DFT results

Crystal, Symmetry, System, Theory, Remark, ²⁷Al nuclear quadrupole coupling constant (NQCC) [MHz], Voronoi atomic spin population ρ [electrons]
alpha-Al2O3, "R-3c, no. 167", "native O interstitial, charge -1, spin 1/2, about C2 symmetry, nucleus: Al with 6 O at 1.84 to 2.06 Å, 1.84 Å from the atom with the most spin, mean of 2 alike", PBEsol on HSE06 geometries, this charge is never the stable one, -8.00, -0.004